Simulation summary

Calculations on the reaction Mo(PhEt)2* → Mo(PhEt)* + PhEt* on Mo(111) (PhEt: ethylbenzene) with harmonic transition-state theory on rev-vdW-DF2 (remark: this method missed its lab check on barriers) yield a log10 of the backward rate constant in s⁻¹ (300 °C, per site at unit coverages) of -16.0 and a log10 of the reaction probability per collision from the gas (300 °C) of 0.0.
With harmonic transition-state theory on rev-vdW-DF2, we obtain for the reaction Al(CH3)3Cl* → Al(CH3)2Cl* + CH3* on Ru(0001) (remark: this method missed its lab check on barriers) a log10 of the backward rate constant in s⁻¹ (300 °C, per site at unit coverages) of 12.3.